Calculated properties

We ran r2SCAN on zirconium trialuminide (ZrAl₃) [I4/mmm] (D023 structure, in tension along [100], other stresses relaxed) and found that its distance between the Al-Al neighbours that the load stretches most (at 0% tensile strain) is 2.944 Å, its distance between the Al-Al neighbours that the load stretches most (at 1% tensile strain) is 2.957 Å, its distance between the Al-Al neighbours that the load stretches most (at 2.5% tensile strain) is 2.975 Å, its distance between the Al-Al neighbours that the load stretches most (at 5% tensile strain) is 3.007 Å, its distance between the Al-Al neighbours that the load stretches most (at 7.5% tensile strain) is 3.041 Å and its distance between the Al-Al neighbours that the load stretches most (at 10% tensile strain) is 3.078 Å.
We ran r2SCAN on platinum dialuminide (PtAl₂) [Fm-3m] (fluorite-type structure, in shear on (001) along [100], other stresses relaxed) (remark: past the first instability in r2SCAN) and found that its distance between the Al-Al neighbours that the load stretches most (at 8.8% shear strain) is 3.192 Å.
We ran r2SCAN on tantalum trialuminide (TaAl₃) [I4/mmm] (D022 structure, in compression along [110], other stresses relaxed) and found that its distance between the Al-Al neighbours that the load stretches most (at 0% compressive strain) is 2.710 Å, its distance between the Al-Al neighbours that the load stretches most (at 0.8% compressive strain) is 2.712 Å, its distance between the Al-Al neighbours that the load stretches most (at 2% compressive strain) is 2.715 Å, its distance between the Al-Al neighbours that the load stretches most (at 4% compressive strain) is 2.720 Å, its distance between the Al-Al neighbours that the load stretches most (at 6% compressive strain) is 2.724 Å and its distance between the Al-Al neighbours that the load stretches most (at 8% compressive strain) is 2.730 Å.
When fcc Al with Pb in place of Al at its Σ7 (321)[-111] symmetric tilt grain boundary (one Pb atom per 0.30 nm² of boundary, pulled along its normal at 0 K with the lateral lattice held, 52-site bicrystal 4.9 Å across at its narrowest with boundaries 14 Å apart, strain counted from the clean bicrystal's length) is calculated with r2SCAN (remark: a rearranged structure's, as it gave way in part first, so it may depend much on the loading steps), the distance between the Al-Al neighbours that the load stretches most (at the highest stress) is 5.26 Å, the radius of the largest void, to the nearest nucleus (at the highest stress) is 2.5 Å and the largest lateral slip between neighbouring atoms (at the highest stress) is 1.9 Å.